1. CdCaO2 in I41/amd, (001) surface plane, against: water: band alignment (HSE06, as a correction to r2SCAN) HSE06 driving force for photocatalytic H₂ evolution at pH 7 1.73 eV, depth of the valence band edge below the water oxidation level at pH 7 with the HSE06 hybrid functional -0.40 eV, lower of the HSE06 driving forces for hydrogen and oxygen evolution at pH 7 -0.40 eV